{"formula": "ruthenium monosilicide (RuSi)", "sg": "No. 221", "case": "lanthanum diffusion by exchange with a vacancy, on Ru's site, paired with a vacancy of Ru", "xc": "r²SCAN", "remark": "not checked against measurements", "binding energy of the solute–vacancy pair (positive values mean binding) [eV]": 1.20}
{"formula": "the reaction Ir(MeCp)(cod)(g) + 9/2 CH3CH(CH3)OH(g) → Ir(s) + 9/2 CH3C(CH2)OH(g) + 7 C2H4(g)", "case": "cod: 1,5-cyclooctadiene", "xc": "ωB97M-V with measured sublimation enthalpies", "remark": "this method missed its lab check", "reaction enthalpy at 298 K [eV]": 6.90}
{"formula": "reaction Ni(iPr-amd)2* + H* → Ni(iPr-amd)* + HiPr-amd* on Al-terminated NiAl(100)", "case": "HiPr-amd: N,N'-diisopropylacetamidine, iPr-amd: N,N'-diisopropylacetamidinate", "xc": "rev-vdW-DF2", "remark": "this method puts whole depositions too far uphill; an adsorbed state has a lower form, perhaps behind a barrier", "reaction energy relative to isolated adsorbed species, without coadsorbate interactions [eV]": -5.38}
{"formula": "a single Zr adatom on Os(0001)", "xc": "RPBE", "remark": "the same calculation in r2SCAN+rVV10 missed its lab check on metal adatoms", "E_b of the adatom relative to the free atom (negative = bound) [eV]": -6.803}